| formula | case | method | result |
|---|---|---|---|
| AlN (wurtzite), Zn content 12.5% and Hf content 12.5% of cation sites | relaxed lattice parameters and positions (zero stress), one Al$_{36}$Zn$_6$Hf$_6$N$_{48}$ SQS, no configurational averaging | r2SCAN+rVV10 | average Born effective charge of N perpendicular to the c axis -2.63 e; average Born effective charge of N along the c axis -2.83 e |
| GaN (wurtzite), Be content 8.33% and Si content 8.33% of cation sites | relaxed lattice parameters and positions (zero stress), one Ga$_{40}$Be$_4$Si$_4$N$_{48}$ SQS, no configurational averaging | r2SCAN+rVV10 | average Born effective charge of N perpendicular to the c axis -2.61 e; average Born effective charge of N along the c axis -2.73 e |
| wurtzite Al0.67Sc0.33N with Si on 8.33% of the cation sites and C on 8.33% of the anion sites | stress-free, one quasi-random Al28Sc16Si4C4N44 cell | r2SCAN+rVV10 | average Born effective charge of N perpendicular to the c axis -2.82 e; average Born effective charge of N along the c axis -2.97 e; average Born effective charge of C perpendicular to the c axis -2.72 e; average Born effective charge of C along the c axis -3.32 e |
| AlN (wurtzite), Mg content 8.33% and Si content 8.33% of cation sites | relaxed lattice parameters and positions (zero stress), one Al$_{40}$Mg$_4$Si$_4$N$_{48}$ SQS, no configurational averaging | r2SCAN+rVV10 | average Born effective charge of N perpendicular to the c axis -2.52 e; average Born effective charge of N along the c axis -2.67 e |
| GaN (wurtzite), Be content 8.33% and Ti content 8.33% of cation sites | relaxed lattice parameters and positions (zero stress), one Ga$_{40}$Be$_4$Ti$_4$N$_{48}$ SQS, no configurational averaging | r2SCAN+rVV10 | average Born effective charge of N perpendicular to the c axis -2.67 e; average Born effective charge of N along the c axis -2.84 e |
| AlN (wurtzite), Zn content 8.33% and Zr content 8.33% of cation sites | (0001) epitaxial film, 0% biaxial strain, alloy modeled by one Al$_{40}$Zn$_4$Zr$_4$N$_{48}$ SQS | r2SCAN+rVV10 | average Born effective charge of N perpendicular to the c axis -2.62 e; average Born effective charge of N along the c axis -2.81 e |